PBE run on ordered CsSnCl1.5Br1.5 in #38 finished: average volume per atom = 38.2 Å³/atom